Calculated properties

formula  case  method  remark  result
F-43m SiGe containing 3.7×10²⁰ cm⁻³ of Mn_Si defects (1.56% of Si sites)  ordered alloy, periodic dopants in charge state q = 0, undoped lattice parameters from r2SCAN, w/o SOC  r²SCAN  not checked against measurements; its carriers are neither clearly free nor bound  shift of the conduction band edge on doping (aligned at the host's cores) 0.028 eV; spectral weight kept by the conduction band edge 96 %; share of the conduction band edge on Mn 3.3 %; spin splitting of the conduction band edge (minority minus majority) -0.032 eV
magnesium-doped 4H-SiC (P6_3mc) containing 3.0×10²¹ cm⁻³ of substitutional Mg_Si (6.25% of that sublattice)  neutral dopant in a periodic supercell, quasi-cubic site with 4 C neighbors, undoped r2SCAN lattice parameters, 3m site symmetry, without SOC  r²SCAN  not checked against measurements; another form is close in energy, and other methods may prefer it  shift of the conduction band edge on doping (aligned at the host's cores) 0.116 eV; spectral weight kept by the conduction band edge 97 %; share of the conduction band edge on Mg 0.9 %; spin splitting of the conduction band edge (minority minus majority) 0.019 eV
Fd-3m Ge_(1−x)Mn_x with x = 1.56% (6.8×10²⁰ substitutional Mn atoms per cm³)  periodically repeated neutral dopants, lattice constants fixed at the undoped r2SCAN values, no SOC, L-point conduction band edge  HSE06 on r2SCAN geometries  not checked against measurements; its carriers are neither clearly free nor bound  shift of the conduction band edge on doping (aligned at the host's cores) 0.077 eV; spectral weight kept by the conduction band edge 90 %; share of the conduction band edge on Mn 0.5 %
HfS2 (P-3m1) with P on 5.56% of the S sites (1.7×10²¹ cm⁻³)  bulk layered crystal, periodic array of neutral dopants, at the undoped r2SCAN+rVV10 lattice, no spin-orbit coupling  HSE06 on r2SCAN+rVV10 geometries  not checked against measurements  shift of the conduction band edge on doping (aligned at the host's cores) 0.041 eV; spectral weight kept by the conduction band edge 97 %; share of the conduction band edge on P 2.1 %; spin splitting of the conduction band edge (minority minus majority) 0.049 eV
cubic diamond (Fd-3m) with 3.12% substitution of C by Al (dopant density 5.5×10²¹ cm⁻³)  periodic dopants in the neutral charge state, lattice vectors of the r2SCAN-relaxed undoped host, spin-orbit effects omitted  r²SCAN  not checked against measurements; its carriers are neither clearly free nor bound  shift of the conduction band edge on doping (aligned at the host's cores) 0.193 eV; spectral weight kept by the conduction band edge 88 %; share of the conduction band edge on Al 5.1 %
Si3Ge (P-4m2) with Cd on 6.25% of the Ge sites (7.5×10²⁰ cm⁻³)  ordered alloy, periodic array of neutral dopants, at the undoped r2SCAN lattice, no spin-orbit coupling  LAK on r2SCAN geometries  not checked against measurements; its carriers are neither clearly free nor bound  shift of the conduction band edge on doping (aligned at the host's cores) 0.094 eV; spectral weight kept by the conduction band edge 94 %; share of the conduction band edge on Cd 2.4 %; spin splitting of the conduction band edge (minority minus majority) 0.012 eV
Sb-doped MgZnO₂ (Pmc2₁), 6.25% Sb_Mg, 1.3×10²¹ cm⁻³  ordered alloy, periodic neutral dopants, undoped r2SCAN lattice parameters, site sym. m, w/o SOC  HSE06 on r2SCAN geometries  not checked against measurements; another form is close in energy, and other methods may prefer it  shift of the conduction band edge on doping (aligned at the host's cores) 0.160 eV; spectral weight kept by the conduction band edge 82 %; share of the conduction band edge on Sb 8.8 %
SiC (polytype 4H, P63mc) with 7.6×10²⁰ cm⁻³ of Tl impurities at 1.56% occupancy of the Si sublattice  charge-neutral periodic doping, hexagonal site bonded to 4 carbon atoms, cell fixed to the undoped r2SCAN lattice, dopant site symmetry 3m, no spin-orbit interaction  TASK on r2SCAN geometries  not checked against measurements; another form is close in energy, and other methods may prefer it; its carriers are neither clearly free nor bound  shift of the conduction band edge on doping (aligned at the host's cores) 0.068 eV; spectral weight kept by the conduction band edge 97 %; share of the conduction band edge on Tl 0.9 %; spin splitting of the conduction band edge (minority minus majority) 0.005 eV